Calculated properties

Formula	System	Theory	Remark	E_seg at the most favorable segregation site, relative to a substitutional site in bulk Cu (negative if bound) [eV]
Si solute atom at the [1-10]-axis Σ11 symmetric tilt CSL boundary on the (332) plane of fcc Cu	one solute atom per 1.20 nm²	RPBE	the same calculation in r2SCAN missed its lab check	-0.21